First-principles data

ZnO–CdxZn1−xO (x = 0.1875) heterointerface on a (0001) ZnO substrate
functional: HSE06+SOC
remark: this method failed a lab check: barrier for holes
valence band discontinuity ΔEv (positive if higher in ZnO): -0.0956 eV

LaLuO3–La0.5Bi0.5Ga0.25Lu0.75O3 heterointerface on a (001) BaZr0.25Hf0.75O3 substrate
functional: a dielectric-dependent hybrid+SOC
valence band discontinuity ΔEv (positive if higher in LaLuO3): -0.167 eV
calculated bandgap of LaLuO3: 6.56 eV
calculated bandgap of La0.5Bi0.5Ga0.25Lu0.75O3: 4.21 eV

PbHf0.25Ti0.75O3/Y0.5Bi0.5ScO3 on SrTiO3(001)
functional: a dielectric-dependent hybrid+SOC
valence band discontinuity ΔEv (positive if higher in PbHf0.25Ti0.75O3): 0.000235 eV
calculated bandgap of PbHf0.25Ti0.75O3: 2.45 eV
calculated bandgap of Y0.5Bi0.5ScO3: 4.16 eV

AlxGa1−xN (x = 0.75)–InxAl1−xN (x = 0.125) heterointerface on a (10−10) Al0.875Ga0.125N substrate
functional: HSE06+SOC
remark: this method failed a lab check: barrier for holes
valence band discontinuity ΔEv (positive if higher in Al0.75Ga0.25N): -0.0159 eV

SrHfO3/Ba0.5Ca0.5SnO3 on SrZrO3(001)
functional: a dielectric-dependent hybrid+SOC
valence band discontinuity ΔEv (positive if higher in SrHfO3): 0.156 eV
calculated bandgap of SrHfO3: 6.43 eV
calculated bandgap of Ba0.5Ca0.5SnO3: 3.78 eV

β-Al1.25In0.5Ga0.25O3–β-(AlxGa1−x)2O3 (x = 0.25) heterointerface on a (−201) β-Ga2O3 substrate
functional: a dielectric-dependent hybrid+SOC
remark: this method failed a lab check: barrier for holes
valence band discontinuity ΔEv (positive if higher in β-Al1.25In0.5Ga0.25O3): 0.112 eV

β-(InxGa1−x)2O3 (x = 0.125)–β-Al0.75In0.5Ga0.75O3 heterointerface on a (010) β-Al0.75In0.5Ga0.75O3 substrate
functional: a dielectric-dependent hybrid+SOC
remark: this method failed a lab check: barrier for holes
valence band discontinuity ΔEv (positive if higher in β-In0.25Ga1.75O3): -0.0292 eV

GaN/Al0.5625Ga0.4375N on Al0.5625Ga0.4375N(10−10)
functional: HSE06+SOC
remark: this method failed a lab check: barrier for holes
valence band discontinuity ΔEv (positive if higher in GaN): 0.505 eV

K0.5Ag0.5Ta0.5Nb0.5O3–SrHfxTi1−xO3 (x = 0.75) heterointerface on a (001) K0.5Ag0.5Ta0.5Nb0.5O3 substrate
functional: a dielectric-dependent hybrid+SOC
valence band discontinuity ΔEv (positive if higher in K0.5Ag0.5Ta0.5Nb0.5O3): 0.351 eV
calculated bandgap of K0.5Ag0.5Ta0.5Nb0.5O3: 3.11 eV
calculated bandgap of SrHf0.75Ti0.25O3: 4.96 eV

KNbxSb1−xO3 (x = 0.75)–BaTiO3 heterointerface on a (001) BaTiO3 substrate
functional: a dielectric-dependent hybrid+SOC
valence band discontinuity ΔEv (positive if higher in KNb0.75Sb0.25O3): -0.357 eV
calculated bandgap of KNb0.75Sb0.25O3: 3.18 eV
calculated bandgap of BaTiO3: 3.19 eV

GaAs–Si1−xGex (x = 0.96875) heterointerface on a (110) GaAs substrate
functional: HSE06+SOC
valence band discontinuity ΔEv (positive if higher in GaAs): -0.568 eV
calculated bandgap of GaAs: 1.30 eV
calculated bandgap of Si0.03125Ge0.96875: 0.720 eV

NaTaxNb1−xO3 (x = 0.75)–SrSnxTi1−xO3 (x = 0.25) heterointerface on a (001) SrTiO3 substrate
functional: a dielectric-dependent hybrid+SOC
valence band discontinuity ΔEv (positive if higher in NaTa0.75Nb0.25O3): -0.234 eV
calculated bandgap of NaTa0.75Nb0.25O3: 4.07 eV
calculated bandgap of SrSn0.25Ti0.75O3: 3.81 eV